Computed values

Compound  System  Functional  ¹⁴N HFC principal value Aii (lowest in magnitude) [MHz]  ¹⁴N A-tensor eigenvalue of intermediate magnitude [MHz]  Principal ¹⁴N hyperfine coupling constant of largest magnitude [MHz]  Core contribution to A_iso(¹⁴N) [MHz]
beta-Si3N4  tantalum interstitial defect, charge +1, spin 1, about S6 symmetry, nucleus: N with 3 Si at 1.71 to 1.73 Å, 4.46 Å from the atom with the most spin, mean of 6 alike  HSE  0.42  0.42  0.73  -0.04